First-principles data

Sc2SeS (P63/mmc) by MACE-MPA-0 (machine-learned potential) -> V/N 19.2 A^3/atom
Cd$_3$BeSeTe$_3$ (R3m) by PET-OMAD-S (machine-learned potential) -> V/N 29.5 A^3/atom
ordered Ge$_{2.5}$Si$_{0.5}$N$_4$ (F$\bar{4}$3m), (111) biaxial strain, ε = +0.75% by DFT (PBEsol) -> V/N 9.8 A^3/atom
MgIn$_2$GeN$_4$ (I$\bar{4}$2m) by PET-MAD-S 1.6 (machine-learned potential) -> V/N 13.6 A^3/atom
CaAl$_2$Cu$_4$ (I4/mmm) by r2SCAN meta-GGA -> V/N 14.9 A^3/atom
BaLaAu$_2$Zn$_2$ (P$\bar{3}$m1) by mBEEF -> V/N 25.5 A^3/atom
PdNi$_2$AgSn$_2$ (Cmmm), (100) biaxial strain, ε = +1.6% by AM05 -> V/N 17.7 A^3/atom
CoPt$_2$Al$_4$ (R$\bar{3}$m) by MACE-MPA-0 (machine-learned potential) -> V/N 14.9 A^3/atom